Simulation summary

With DFT-r2SCAN, we obtain for an interstitial H2O (molecular or as 2 OH) in low-density amorphous InGaZnO4 (ρ = 5.53 g/cm³) (charge 0, as two hydroxyls, with O bonded to Zn at 1.92 Å, In at 2.13 Å, and O bonded to Zn at 1.89 Å, Zn at 1.93 Å) (remark: a learned potential made the glass) a highest harmonic wavenumber of the defect's atoms, with the host held of 3573 cm-1 and a mean Bader charge of that O of -1.27 e.
With HSE06 on r²SCAN geometries, we obtain for an O atom (bonded to 1 In and 3 Zn; 2.97 Å from the defect) at an O vacancy (charge 0; the missing O was bonded to 2 In and 2 Zn; nearest metals Zn at 1.7 Å, In at 1.8 Å, In at 2.5 Å, Zn at 2.6 Å and Zn at 3.5 Å) in amorphous mixed oxide of indium, gallium and zinc in the atomic proportions 1:1:2 (remark: such values missed their lab check; a learned potential made the glass) a quadrupole coupling C_Q of ¹⁷O of -3.52 MHz.
Calculations on atomic Cl adsorbed on amorphous Si3N4 with 4.3 NH2 and 4.3 NH per nm² (θ = 0.86 nm⁻²) with HSE06-D3//r²SCAN+rVV10 (remark: not checked against measurements; one small patch, and a learned potential made the glass; the surface is metastable, as it has a lower form; a bond of the surface opens) yield an adsorption energy (negative if bound) of -2.18 eV and an adsorption energy (against half a free Cl2 molecule) of -0.86 eV.
Calculations on an Al substitutional on Zr in zircon (ZrSiO4) with DFT-HSE06 yield a distance from the Al atom to its nearest neighbour, O (charge +1) of 1.86 Å, a displacement of the Al atom from the lattice site (charge +1) of 0.47 Å, a distance from the Al atom to its nearest neighbour, O (charge -1) of 1.97 Å and a displacement of the Al atom from the lattice site (charge -1) of 0.30 Å.
With r²SCAN ΔSCF on r²SCAN+rVV10 geometries, we obtain for an F atom (bonded to C, and to Al of the surface) of intact adsorbed CHF3 on bare α-Al2O3(0001) (coverage 0.73 per nm²) (remark: not checked against measurements) a core-level F 1s binding-energy shift (relative to F bonded to C in gaseous CHF3) of -0.42 eV, an initial-state part of the F 1s shift (relative to F bonded to C in gaseous CHF3) of 1.30 eV and a final-state (screening) part of the F 1s shift (relative to F bonded to C in gaseous CHF3) of -1.72 eV.
With PBEsol ΔSCF on r²SCAN+rVV10 geometries, we obtain for a surface Ta atom (bonded to 5 N, and to F of the adsorbate; 0.5 Å below the adsorbate-free surface's top heavy atom; one of 3 alike) beside reacted ClF3 (split into Cl (on Ta) and 3 × F (on Ta)) on uncovered, distorted (100) face of TaN in its cubic phase (θ = 0.65 nm⁻²) (remark: its lab check passed, but had no case like this; the thin slab distorts; the surface is metastable, as it has a lower form; the slab is probably too thin, so it may be 0.4 eV off; other products may be lower) a core-level Ta 4f7/2 binding-energy shift (relative to the substrate's own line) of 0.24 eV.
Calculations on scandium- and fluorine-doped HfO2 in the nonpolar Pbcn o-phase (3.12% of cation sites and 1.56% of anion sites, respectively) (relaxed lattice parameters and positions (zero stress), one Hf31ScO63F SQS, no configurational averaging) with r²SCAN+rVV10 (remark: not checked against measurements) yield a shortest edge of the pseudocubic cell of 4.900 Å, a middle edge of the pseudocubic cell of 5.206 Å and a longest edge of the pseudocubic cell of 5.714 Å.
With B3LYP-D4/C-PCM with no outer waters, we obtain for [MoF3(OH)2(H2O)]⁻ in aqueous solution (distorted octahedral, triplet) a highest harmonic wavenumber of 3822 cm-1.